{"compound": "Si: silicon with 1 F and 2 Si added, structure 17980e", "method": "PBEsol", "energy change from the start [eV]": 0.56}